Simulation summary

## CdHg₃Zn₆S₁₀ (Pm, No. 6)
LDA results
m_e*: 0.10 m0

## Ba₆PN₂ (C2/m, No. 12)
r²SCAN results
formation energy per atom: -0.70 eV/atom

## Au2In (I4/mcm), (101) surface, 6.8 Å film
GAM results
work function Φ: 4.25 eV

## Nb₃Ge₂ (P4/mbm, No. 127), neutral Nb_Ge, 30 atoms per supercell
r²SCAN results
mean outward relaxation of the nearest neighbours around the defect: 0.059 angstrom
maximum host-atom displacement: 0.118 angstrom